Calculated properties

Task: estimate the optB88-vdW//rev-vdW-DF2 result for the reaction Co(acac)3* → Co(CH3C(O)CHC(CH2)O)(acac)2* + H* on Si-terminated CoSi2(111) precovered with 6.1 H per nm² (1.49 nm² cell, acac: acetylacetonate) (remark: the same calculation in rev-vdW-DF2 missed its lab check on clean surfaces' barriers; any barrier to entering the layer is left out).
Answer: transition-state energy relative to the gas-phase reactant -0.02 eV